First-principles data

A Co_{La} center in hexagonal lanthanum sesquioxide in No. 164 (charge -1, spin 3/2, about C3v symmetry, nucleus: La with 7 O at 2.33 to 2.81 Å, 3.3 Å from the atom with the most spin, mean of 3 alike) was studied in HSE (remark: hardly checked against measurements for such a metal; the isotropic part lacks core polarization), where its isotropic hyperfine constant a_iso of ¹³⁹La equals 0.06 MHz and its b(¹³⁹La) (A∥ = a_iso + 2b) equals 0.27 MHz.